According to r2SCAN, In2Ga2AlP5 [#8] has an atomic volume of 22.4 Å³/atom.

At the PBE level, the (110) surface of rock-salt TiN [Fm-3m] (5.9 Å film) shows a vacuum work function of 3.29 eV. Experiment gives TiN (Fm-3m) a work function of 4.7 eV.

According to PBEsol, the (110) surface of Rh2CdSn [#225] (thickness t = 9.0 Å) has an average nearest-neighbour interatomic distance of 2.702 Å, a slab thickness d between the centres of the outermost atoms of 7.304 Å and a minimum atomic pair distance r_min of 2.654 Å.

According to PBE, Sc6VTe2 [#189] has a DOS near EF (about ±0.4 eV) of 0.806 states/eV per atom.

According to PBEsol, Fe5NiC2 [#5] has a magnetic moment of 1.08 Bohr magnetons per atom.

At the r2SCAN level, Si substituting for Sb (site 3 of 3) in Al6PAs2Sb3 [P3m1] (1 in 12) (remark: doubtful: the moment doesn't fit the electron count, so bands are partly filled on this k-mesh) shows a cell spin magnetic moment of 0.555 Bohr magnetons and a maximum atom-resolved spin moment of 0.041 Bohr magnetons.

According to rev-vdW-DF2, a Nb dopant on a Mo site (Nb_Mo) in TiMoSi4 [#22] (1 out of 6) (remark: doubtful: it includes the strain energy of another functional's geometry) has a substitution energy of -0.34 eV.

At the r2SCAN level, K3AuGe4 [#59] shows an E_f of -0.32 eV/atom.